HSE06 hybrid DFT predicts that a vanadium-on-Hf substitution in a sheet of Hf₃S₄Se₂ (1 out of 12) has a calculated ε(lowest unoccupied) − ε(highest occupied) of 1.140 eV, a total spin magnetic moment of the cell of 1 μB and a highest spin magnetic moment among all atomic sites of 1.055 μB.
B3LYP gives Se substituting for Sn in SnSb2Te4 in R-3m (1 in 4) a calculated ε(lowest unoccupied) − ε(highest occupied) of 0.000 eV.
optPBE-vdW predicts that a Te-on-W substitution (Te_W) in beta-WSi₂ (1 out of 9) has a calculated ε(lowest unoccupied) − ε(highest occupied) of 0.000 eV.
rVV10 gives Sn₄GeS₄Se₆ in No. 156 a calculated ε(lowest unoccupied) − ε(highest occupied) of 0.063 eV.
r²SCAN0 predicts that a Sr-on-Cs substitution (Sr_Cs) in CsKPdH₄ in No. 119 (1 out of 4) has a calculated ε(lowest unoccupied) − ε(highest occupied) of 0.000 eV.
optB88-vdW gives a Sb-on-Te substitution (Sb_Te) in CuHg₂GaTe₄ in No. 121 (1 out of 16) a calculated ε(lowest unoccupied) − ε(highest occupied) of 0.000 eV.
HSE06 hybrid DFT gives ZrTiGe2Te2 in P4mm a calculated ε(lowest unoccupied) − ε(highest occupied) of 0.000 eV.
HISS gives a neutral Mo self-interstitial (Moᵢ) in MoO₂Cl₂ in No. 9 (supercell size: 30 atoms) a calculated ε(lowest unoccupied) − ε(highest occupied) of 1.619 eV and a total spin magnetic moment of the cell of 2 μB.
PBEsol+U gives Pt substituting for Ir (site 2 of 2) in SrIr2P2 in P32 (1 in 18) a calculated ε(lowest unoccupied) − ε(highest occupied) of 0.000 eV.
HSE06 hybrid DFT gives In₄N₃P in No. 6 a calculated ε(lowest unoccupied) − ε(highest occupied) of 0.080 eV.
optPBE-vdW predicts that a Se-on-I substitution (Se_I) in ICl in No. 63 (1 out of 16) has a calculated ε(lowest unoccupied) − ε(highest occupied) of 0.326 eV.
r²SCAN+D3(BJ)-ATM gives a neutral Ge vacancy (site 9 of 9) in Sn7Ge9 in P3m1 (48-atom cell) (remark: doubtful: the moment doesn't fit the electron count, so bands are partly filled on this k-mesh) a calculated ε(lowest unoccupied) − ε(highest occupied) of 0.000 eV.
MS2 gives a Cl-on-S substitution (Cl_S) (next to 1 Cu, 2 Sc and 1 Sn) in ScCuSnS₃ in No. 36 (16.7% Cl doping) a calculated ε(lowest unoccupied) − ε(highest occupied) of 0.000 eV.
optB88-vdW predicts that an As-on-Al substitution (As_Al) in Ti₄AlN₃ MAX phase (12.5% As doping) has a calculated ε(lowest unoccupied) − ε(highest occupied) of 0.000 eV.
mBJ gives Bi substituting for In in rock-salt InN in Fm-3m (1 in 16) a calculated ε(lowest unoccupied) − ε(highest occupied) of 0.000 eV.
HSE06 hybrid DFT predicts that a neutral In monovacancy (V_In) (site 2 of 2) in In₃AlAs₂Sb₂ in No. 42 (supercell size: 32 atoms) has a calculated ε(lowest unoccupied) − ε(highest occupied) of 0.000 eV.